DFT results

Q: What does rev-vdW-DF2//r2SCAN+rVV10 give for tetrakis(dimethylamido)hafnium adsorbed on a full inhibitor layer of bis(dimethylamino)dimethylsilane (bound by SiMe2(NMe2)2 + H* → SiC4H12N* + C2H7N; 2.0 per nm²), less one molecule per cell, on a-MoO<sub>3</sub> with 4.1 OH/nm² (Mo native oxide model) (1.46 nm² cell) (remark: not checked against measurements; its electronic state is in doubt; one patch of a glass that a learned potential made)?
A: The energy of molecular adsorption, with negative values meaning bound is -1.61 eV.

Task: estimate the rev-vdW-DF2//r2SCAN+rVV10 result for MoCl5 adsorbed on a full inhibitor layer of (dimethylamino)trimethylsilane (bound by SiMe3(NMe2) → SiC5H14N* + ½ H2; 2.0 per nm²) on clean (100) surface of copper (1.01 nm² cell) (remark: not checked against measurements; the adsorbed precursor is ionized, so this holds only at about one per cell).
Answer: energy of molecular adsorption, with negative values meaning bound -1.45 eV